DFT results

formula	space group	theory	bulk modulus B [GPa]
hexagonal ScCo3SiC	P6/mmm	r²SCAN	226